DFT results

| formula | symmetry | system | functional | remark | result |
|---|---|---|---|---|---|
| anatase TiO₂/SiO₂ (100) superlattice | - | (m, n) = (1, 1) cation layers, stress σ = 0, space group P21/m | HSE06 on r²SCAN+rVV10 geometries | not checked against measurements | computed VBM–CBM gap 3.84 eV |
| bare Rh(111) | - | reaction Ni(CO)4 → Ni(CO)3* + CO* (dissociative adsorption), 0.99 nm² cell | r²SCAN+rVV10 | this method missed its lab check on barriers; no saddle was found; r2SCAN+rVV10's magnetism here may be an artefact | reaction barrier referenced to the starting point of the path 0.00 eV |
| θ-Al₂O₃ | C2/m | oxygen–aluminum divacancy, charge +2, spin 3/2, on the Al site with 4 O at a mean 1.77 Å and the O site with 3 Al at a mean 1.83 Å, about Cs symmetry, nucleus: Al with 6 O at 1.85 to 2.02 Å, 1.91 Å from the atom with the most spin, mean of 2 alike | PBEsol on HSE06 geometries | the ground state is unsure | ²⁷Al C_Q 3.28 MHz; Voronoi spin population of the atom -0.005 electrons |
| bare Mo(110) vs. AlN(0001) with every outermost Al atom capped, NH₂:NH₃ = 3:1 | - | initial uptake of MoO2Cl2 after the inhibitor 3-hexyne (100 Pa; a layer with a one-molecule gap in each cell wherever it stays), gas-phase precursor at a pressure of 10 Pa | transition-state theory on r²SCAN+rVV10 (no better than guessing on published processes) | this method missed its lab check on sticking probabilities; first steps on ideal surfaces, not a film's selectivity; the limits are for a further step that takes 1 s or no time; this approach missed its lab check on selectivity; uptake on AlN is rough; uptake on Mo(110) may be too high | lower bound on the uptake rate on Mo(110) relative to that on AlN at 250 °C, as log10 2.1; lower bound on the uptake rate on Mo(110) relative to that on AlN at 400 °C, as log10 2.9; lower bound on the uptake rate on Mo(110) relative to that on AlN at 550 °C, as log10 3.4; upper end of the range of log10(rate on Mo(110) / rate on AlN) for uptake at 250 °C 5.4; upper end of the range of log10(rate on Mo(110) / rate on AlN) for uptake at 400 °C 5.5; upper end of the range of log10(rate on Mo(110) / rate on AlN) for uptake at 550 °C 5.5 |
| gas-phase dissociative ionization e⁻ + Te(iPr)Cl → TeCl + iPr⁺ + 2 e⁻ | - | - | B2GP-PLYP-D3(BJ)//ωB97X-D3(BJ) | not checked against measurements | thermochemical threshold at 0 K 9.44 eV |
| NiAl | Pm3̄m | vacancy-mediated migration of titanium, substitutional on the Ni site, paired with V_Ni | r²SCAN | not checked against measurements | impurity–vacancy binding energy (positive if attractive) 0.16 eV |
| gas-phase conversion of TaI₅ to Ta(NH₂NH)I₄ via protonolysis by N₂H₄ with release of HI | - | - | r²SCAN-D4//ωB97X-D3(BJ) | the same calculation in ωB97M-V missed its lab check on transition metals' reaction enthalpies | Δ_rH(298 K) -35.0 kJ mol⁻¹ |
| LaRhIn₅ | P4/mmm | after r2SCAN structural relaxation | r²SCAN + Boltzmann transport with a constant relaxation time | this method missed its lab check on Hall coefficients for a constant mean free path | ordinary R_H at 295 K (H ∥ a, low-field limit, negative if electron-like) 1.36 ×10⁻¹⁰ m³/C; initial slope dρ_H/dB of the ordinary Hall resistivity at 295 K for B ∥ c (negative if electron-like) -3.82 ×10⁻¹⁰ m³/C; orientationally averaged weak-field ordinary Hall coefficient at 295 K -0.367 ×10⁻¹⁰ m³/C |
| antiparallel bilayer of GaSe in AbbA CbbC stacking | - | registry given bottom first, anions in caps | HSE06-D3(BJ) on r²SCAN+rVV10 geometries | not checked against measurements; sensitive to the layer spacing, which this method didn't relax | energy relative to AbbA BaaB stacking -3.90 meV per unit cell |
| Al | Fm3̄m | zirconium replacing aluminum at the intrinsic stacking fault on the (111) plane | PBEsol on rescaled r²SCAN geometries (VASP) | not checked against measurements; the reference site may not be converged | E_seg at the site nearest the fault plane, negative for binding -0.169 eV |
| Mo(110) (clean surface) | - | bis(tert-butylimido)bis(dimethylamido)molybdenum adsorbed on a full inhibitor layer of aniline (bound by aniline → C6H6N* + ½ H2; 2.6 per nm²), less one molecule per cell,, surface cell area 1.54 nm² | transition-state theory on optB88-vdW//r²SCAN+rVV10 | not checked against measurements; with estimated vibrations | k_B T² d ln k_des/dT for molecular desorption at 250 °C 1.10 eV; log10 of the molecular desorption rate constant in s⁻¹ at 150 °C 6.6; log10 of the molecular desorption rate constant in s⁻¹ at 250 °C 9.1; log10 of the molecular desorption rate constant in s⁻¹ at 350 °C 10.8 |
| 4H-SiC | - | defect pair of the carbon vacancy and fluorine substituting for carbon, 4H polytype, charge 0, spin 1/2, on the quasi-cubic site of C and the quasi-cubic site of C, about C1 symmetry, nucleus: Si with 3 C at 1.88 to 1.96 Å and 1 Si at 2.43 Å, 2.96 Å from the atom with the most spin | HSE | the isotropic part lacks core polarization | A_iso(²⁹Si) -55.7 MHz; anisotropic ²⁹Si hyperfine constant b (A∥ = a + 2b) -3.12 MHz |
| amorphous In-Ga-Zn-O (In:Ga:Zn = 2:3:1) | - | O atom (bonded to 1 In, 1 Ga and 2 Zn; 3.76 Å from the defect) at interstitial H (charge +1; as a hydroxyl; nearest metals Ga at 2.4 Å, Ga at 2.7 Å, In at 2.7 Å, Zn at 2.8 Å and Ga at 2.9 Å) | LAK on r²SCAN geometries | such values missed their lab check; a learned potential made the glass | electric quadrupole coupling constant C_Q of the O-17 nucleus 2.76 MHz |
| wurtzite AlN | P6₃mc | defect pair of oxygen substituting for nitrogen and gallium substituting for aluminum, charge -1, atom: O with 3 Al at 1.76 to 1.83 Å, part of the defect | r²SCAN ΔSCF | such values missed their lab check | ΔE_B(O 1s) relative to O_N (q = +1) -3.29 eV; initial-state component of the O 1s XPS chemical shift, referenced to oxygen substituting for nitrogen in the +1 charge state -3.32 eV; final-state relaxation contribution to the O 1s BE shift (reference: O on the N sublattice at charge +1) 0.03 eV |
| glassy In₂O₃ | - | In atom (bonded to 5 O; to 6 O without the defect; 2.70 Å from the defect) at an O vacancy holding two H (charge 0; as two H on metals; the missing O was bonded to 4 In; nearest metals In at 2.1 Å, In at 2.4 Å, In at 2.7 Å, In at 2.8 Å and In at 3.5 Å) | LAK on r²SCAN geometries | such values missed their lab check, which had only other elements; a learned potential made the glass; includes a lasting rearrangement of the glass | indium-115 quadrupolar coupling C_Q 203 MHz |
| dissociation of adsorbed SiClF₂ into SiF₂* and Cl* on Si-terminated t-WSi₂(112) (tetragonal) | - | - | harmonic transition-state theory on rev-vdW-DF2 | this method missed its lab check on barriers; the saddle has no imaginary mode on a rigid slab; the surface itself rearranges | lg(k_fwd/s⁻¹) at 200 °C 10.2; lg(k_fwd/s⁻¹) at 300 °C 10.6; lg(k_fwd/s⁻¹) at 400 °C 10.8; lg(k_rev/s⁻¹) at 300 °C, site-normalised, unit coverages 8.6 |
| Ni₃Si | Pm3̄m | Si_Ni–V_Ni defect complex | r²SCAN | this method missed its lab check on diffusion in compounds; uses lower magnetic states in which it wasn't relaxed | diffusion energy barrier 1.13 eV; diffusion activation energy Q, E_f + E_m, stoichiometric composition at 300 °C 3.45 eV |
| aqueous cleavage of the Si-Cl bond of Si(OSiH3)3-Cl (a cluster model of SiO2 with leftover Cl) by water | - | neat H₂O, direct path not via an adduct, 3 added explicit H₂O | ωB97M-V/C-PCM//B3LYP-D4 | this method missed its lab check; the change with temperature is unreliable | decadic logarithm of the Eyring–Polanyi rate per bond in s⁻¹ at 80 °C in neat water 4.4; decadic logarithm of the Eyring–Polanyi rate per bond in s⁻¹ at 160 °C in neat water 4.5 |
| single Cu-for-Si substitution 4.4 Å under the mixed Co–Si termination of CoSi(100) | - | - | BEEF-vdW on rescaled rev-vdW-DF2 geometries | the same calculation in rev-vdW-DF2 missed its lab check on pure metals; the clean slab may be magnetic | substitution energy of Cu for Si relative to bulk Cu and bulk Si 1.68 eV |
| rhombohedral InGaZnO₄ (R3m) with Ti substituting for 25% of the Ga (3.1×10²¹ dopants per cm³) | - | gallium and zinc occupying different crystal layers, neutral dopant superlattice, r2SCAN cell parameters of the undoped host, SOC excluded | LAK on r²SCAN geometries | not checked against measurements; dopant states pin the Fermi level, so the carrier count is an estimate | E_F − E_C 1.368 eV |
| H2O/2OH defect from one additional water molecule in amorphous In-Ga-Zn-O (cation composition 1:1:4) | - | at a site beside a void where it rests at charge 0 as two hydroxyls, with O bonded to Zn at 2.06 Å, Zn at 2.14 Å, In at 2.20 Å, and O bonded to Zn at 2.06 Å, In at 2.20 Å | HSE | a learned potential made the glass; not checked against measurements, and a related check on crystals missed; one site in one model | E_2OH − E_molecule -1.91 eV |
| gaseous MoF2(OH)⁻ | - | triplet, anion of: difluoro(hydroxo)molybdenum | ωB97M-V//ωB97X-D3(BJ) | the singlet is spin-contaminated, so the true gap is probably about twice this; a ground state's spin is unsure | singlet–triplet splitting ΔE_ST (singlet minus triplet, no ZPE) 0.40 eV |
| gas-phase reaction HCOOH → H2O + CO | - | - | transition-state theory on PBE0-D3(BJ) with Lindemann falloff | the same calculation in ωB97M-V missed its lab check on main-group rates | log₁₀ of the unimolecular rate constant k_uni (s⁻¹) at 300 °C in 100 Pa of N₂ -13.6 |
| amorphous InGaZnO₄ with a low mass density of 4.75 g cm⁻³ | - | In atom (neighbours O at 1.99, 2.06, 2.14, 2.14 and 2.51 Å; nearest metal In at 3.13 Å; 2.62 Å from the defect) at interstitial H (charge 0; as H on metal; nearest metals Zn at 1.7 Å, In at 2.6 Å, In at 2.8 Å, In at 3.0 Å and Ga at 3.2 Å) | LAK on r²SCAN geometries | a learned potential made the glass; the structure isn't a minimum in HSE06; the isotropic part lacks core polarization; this form is never the stable one in HSE06 | A_iso(¹¹⁵In) -101 MHz; principal ¹¹⁵In hyperfine coupling constant of least magnitude -98.0 MHz; principal hyperfine parameter A_ii of ¹¹⁵In (second largest in magnitude) -100 MHz; largest-magnitude principal value of the ¹¹⁵In hyperfine tensor -104 MHz |